DFT results

compound	space group	functional	result
Sr3YbIrO6	R-3c, no. 167	r²SCAN	electron effective mass along c 3.8 m_e
MgZnS2	Pmc21	r²SCAN	effective electron mass in the a direction 0.22 m_e; electron effective mass along c 0.27 m_e; electron effective mass along b 0.28 m_e
C30H24CoN4O14	P-1, no. 2	r2SCAN+rVV10	electron effective mass at 15° from c* 0.97 m_e; effective electron mass along a direction 19° from [010] 3.7 m_e; electron effective mass along a direction 15° from [100] 9.9 m_e
Na5BrCl4	R-3m	r²SCAN	electron eff. mass (ab plane) 0.40 m_e; electron effective mass along c 0.39 m_e
CsSrCrO4	P21/m, no. 11	r2SCAN+U	electron effective mass along b 3.3 m_e; effective electron mass in the a direction 3.9 m_e; conduction-band effective mass normal to the (001) plane 22 m_e
C14H8O2	P21/c, no. 14	r2SCAN+rVV10	electron effective mass along b 3.1 m_e; effective mass of electrons normal to the (100) plane 14 m_e; electron effective mass along c 46 m_e
Na2SiAs2	Ibam, no. 72	r²SCAN	effective electron mass in the a direction 0.54 m_e; electron effective mass along b 0.65 m_e; electron effective mass along c 1.2 m_e
C15H15N3S	P-1, no. 2	r2SCAN+rVV10	electron effective mass along a direction 4° from [100] 1.1 m_e; effective electron mass at 8° to the [01−1] direction 3.5 m_e; effective electron mass at 14° to the [011] direction 23 m_e
W3TeO12	P1, no. 1	r²SCAN	electron effective mass along a direction 10° from [100] 0.52 m_e; effective electron mass at 10° to the b* axis 0.58 m_e; effective electron mass at 11° to the c direction 1.1 m_e
CdGe5Br12	C2/m, no. 12	r2SCAN+rVV10	electron effective mass along b 0.32 m_e; effective electron mass in the a direction 0.32 m_e
K3NpSb2Te6	C2/m, no. 12	r2SCAN+rVV10	electron effective mass along b 0.44 m_e; effective electron mass in the a direction 0.46 m_e; conduction-band effective mass normal to the (001) plane 12 m_e
Lu2TiO5	C2/c, no. 15	r²SCAN	electron effective mass along c 2.2 m_e; electron effective mass along b 4.6 m_e
AgCrZrS4	P2/m, no. 10	r²SCAN	electron effective mass along b 0.26 m_e; effective electron mass at 3° to the [10−1] direction 2.1 m_e; electron effective mass along a direction 21° from [100] 7.8 m_e
CaBi2S2F4	I4/mmm, no. 139	r²SCAN	electron eff. mass (ab plane) 0.62 m_e; electron effective mass along c 0.52 m_e
PtBr2	R-3m, no. 166	r2SCAN+rVV10	electron eff. mass (ab plane) 1.9 m_e; electron effective mass along c 1.8 m_e
squaric acid (C4H2O4)	-	r2SCAN+rVV10	electron effective mass at 6° from c* 1.3 m_e; electron effective mass along a direction 6° from [100] 1.6 m_e; electron effective mass along b 2.3 m_e
KBa3RuO6	R-3c, no. 167	r²SCAN	electron eff. mass (ab plane) 18 m_e; electron effective mass along c 24 m_e
Ba4SbAsBr2	P2/m	r2SCAN+rVV10	effective mass of conduction electrons along a direction inclined 18° to the reciprocal lattice vector a* 0.43 m_e; electron effective mass along b 0.44 m_e; effective electron mass at 18° to the c direction 0.48 m_e
O3-type NaCrS2	-	r²SCAN	electron eff. mass (ab plane) 0.65 m_e; electron effective mass along c 1.2 m_e
C6H8NNaO5	Ima2	r2SCAN+rVV10	electron effective mass along b 2.6 m_e; electron effective mass along c 4.3 m_e; effective electron mass in the a direction 4.4 m_e
Tl2SiSeS2	P-1, no. 2	r2SCAN+rVV10	effective electron mass at 18° to the [01−1] direction 0.26 m_e; effective electron mass at 8° to the [1−1−1] direction 0.56 m_e; electron effective mass along a direction 2° from [100] 1.4 m_e
wurtz-stannite AgCd2GaSe4	Pmn21	r2SCAN+rVV10	electron effective mass along c 0.10 m_e; electron effective mass along b 0.11 m_e; effective electron mass in the a direction 0.11 m_e
CsNpVO6	Imma, no. 74	r²SCAN	effective electron mass in the a direction 0.51 m_e; electron effective mass along c 1.0 m_e; electron effective mass along b 1.8 m_e
MgGa2VO6	P1, no. 1	r2SCAN+U	electron effective mass along a direction 16° from [100] 2.4 m_e; effective electron mass at 9° to the [1−1−1] direction 5.2 m_e; effective electron mass at 19° to the b* axis 22 m_e